1. FrIBrCl in R3m, neutral F interstitial, 32-atom cell, from the pure elements: hybrid DFT (HSE06) formation energy -0.65 eV
2. Sc6ZnAl5 in Cmmm, No. 65, V_Sc^0 (14-fold site), 36-atom cell, chemical potentials of the pure elements: DFT (r2SCAN) formation energy 1.82 eV